Calculated properties

a Σ19(116) grain boundary in Mo, second form, with S in hole 2 by r2SCAN meta-GGA → segregation energy per point defect -2.69 eV, specific grain-boundary energy 0.81 J m-2, GB excess volume 0.564 Å, area-specific resistance 1.112 fΩ m²
a (11-22) grain boundary in Ru with C in hole 2 and C in hole 3 by r2SCAN (VASP, on a learned potential's structure, cutoff ev: 450, mesh ang: 32, semicore: True) → segregation energy per point defect -0.95 eV, specific grain-boundary energy -0.49 J m-2
Σ5(310) grain boundary in copper with oxygen atoms occupying interstices 1, 2 and 3 by r2SCAN (VASP, on a learned potential's structure, coarse mesh) → segregation energy per point defect -1.20 eV
Σ = 11 (113) boundary in copper with sulfur segregated to the large-volume substitutional site in a supercell 2 times the base cell by r2SCAN (our DFT code, on a learned potential's structure, mesh ang: 32) → segregation energy per point defect -0.24 eV, specific grain-boundary energy 0.18 J m-2
(10-15) ruthenium grain boundary (form 2) containing an interstitial oxygen impurity at position 2 by PET-MAD (a learned potential) → segregation energy per point defect -1.69 eV, GB excess volume 0.409 Å
a Σ13(320) grain boundary in Mo with its roomy atom taken out and its tight atom taken out by r2SCAN (our DFT code, on a learned potential's structure, grain ang: 14, mesh ang: 32, relaxed ang: 10) → segregation energy per point defect -1.84 eV, specific grain-boundary energy 3.045 J m-2